BeZn2O3 (space group Cmc2_1, No. 36) by DFT (LDA) (remark: doubtful: it includes the strain energy of another functional's geometry) => BeO–ZnO mixing energy (P63mc endmembers as reference) 15.69 meV per atom